## orthorhombic MgP₂ in #33
HSE06 results
reciprocal of the direction-averaged inverse hole effective mass: 0.789 mₑ